Cd5S2Se3 [C2], (100) surface, 9.5 Å film; HSE06; E_vac − E_VBM 6.29 eV
CdSnCl₆ (112̄0) surface [No. 148], film thickness 9.4 Å; BEEF-vdW; E_vac − E_VBM 7.87 eV
BaAgSbSe₃ (110) surface [No. 11], film thickness 11.3 Å; PBEsol; E_vac − E_VBM 4.34 eV
Cs₂MoOF₅, thin (100)-oriented layer, film thickness ~10 Å, {110}-oriented with respect to the parent cubic axes; HSE06; E_vac − E_VBM 6.08 eV
FeBiO4 [I41md], (110) surface, 9.7 Å film; HSE06; E_vac − E_VBM 6.57 eV
Rb₂PdI₆ (101) surface [No. 87], film thickness 6.3 Å; r2SCAN; E_vac − E_VBM 5.79 eV
Mg₂AgInS₄ (010) surface [No. 8], film thickness 6.1 Å; PBEsol; E_vac − E_VBM 5.34 eV
BeHgZnS₃ (100) surface [No. 44], film thickness 7.4 Å; r2SCAN+SOC; E_vac − E_VBM 5.69 eV
Na3NbSe4 [I-43m], (001) surface, 7.4 Å film; HSE06; E_vac − E_VBM 6.61 eV
La3NPBi [P21/m], (010) surface, 6.5 Å film; HSE06; E_vac − E_VBM 2.36 eV
Pb3S2Se [C2/c], (010) surface, 12.7 Å film; HSE06; E_vac − E_VBM 4.95 eV
CuAsTe₃ (110) surface [No. 36], film thickness 12.4 Å; optPBE-vdW; E_vac − E_VBM 4.56 eV
SnGeSSe [No. 11], freestanding sheet, N = 2 layers; MS2; E_vac − E_VBM 4.86 eV
LiBi₃O₄At₂ (110) surface [No. 38], film thickness 5.9 Å; PBEsol (remark: doubtful: the cell isn't fully relaxed); E_vac − E_VBM 4.55 eV
K₃OBr (100) surface [No. 127], film thickness 10.9 Å; mBEEF; E_vac − E_VBM 1.83 eV
B₂NP (100) surface [No. 115], film thickness 10.1 Å; HSE06; E_vac − E_VBM 5.38 eV
MgCd₂O₃ (010) surface [No. 9], film thickness 15.6 Å; LDA; E_vac − E_VBM 5.86 eV
CdHg₄Se₃Te₂ (100) surface [No. 44], film thickness 6.7 Å; HSEsol; E_vac − E_VBM 5.55 eV
FrLi2As, (010) film, about 14 Å thick (on the ordered crystal's own axes); PBEsol; E_vac − E_VBM 2.73 eV
CsAcSSe [R3m], (11-20) surface, 4.5 Å film; sX-LDA; E_vac − E_VBM 5.13 eV
NaGdSe₂ (112̄0) surface [No. 166], film thickness 8.3 Å; r2SCAN; E_vac − E_VBM 5.02 eV
Hf₃PtS₈, V_{S}× (site 4 of 4) in a sheet, calculated in a cell of 36 atoms; HLE16 (remark: doubtful); E_vac − E_VBM 7.67 eV
CsCu2Cl2I [P21/m], (100) surface, 14.1 Å film; PBEsol; E_vac − E_VBM 4.49 eV
CsBeF₃ (001) surface [No. 19], film thickness 19.4 Å; r2SCAN; E_vac − E_VBM 7.61 eV